Compound; Symmetry; System; Functional; Remark; Result
one N atom replacing one O atom in amorphous In-Ga-Zn oxide (In:Ga:Zn atomic ratio 1:1:4); -; -; HSE06 (relaxed in HSE06); "a learned potential made the glass; not checked against measurements, and a related check on crystals missed"; "standard deviation over sites of the transition level (+1/-1) 0.22 eV; standard deviation over sites of the transition level (+1/0) 0.43 eV; standard deviation over sites of the transition level above valence band (+1/-1) 0.20 eV; standard deviation over sites of the transition level above valence band (+1/0) 0.41 eV"
reaction Al(N(CH3)2)(CH3)* → Al(N(CH3)2)* + CH3* on Al-terminated D023-ZrAl3(110); -; -; optB88-vdW//rev-vdW-DF2; this method puts whole depositions too far uphill; reaction energy (each species adsorbed separately) 0.67 eV
interstitial H near the HfO₂/Ga-terminated GaAs(001) interface; -; 2.5 Å into the GaAs from interface 2, the lower cation-terminated (001) face of GaAs against HfO2, bonded to 1 As at charge +1, bonded to 1 Ga at charge -1; DFT-HSE06; "one site in one model; this method missed its lab check"; isotropic As-75 hyperfine coupling of the atom with the most spin (charge state 0) 80.5 MHz
cubic CoSi; P2₁3; N at a vacancy trap on the Si sublattice, N next to 3 Co, including the vacancy's formation, N taken from N2 gas, removed Si referred to the pure element; PBEsol on rescaled r2SCAN geometries; not checked against measurements; "solution energy (without zero-point energy) 3.86 eV; solution energy (with zero-point energy from r2SCAN) 3.87 eV"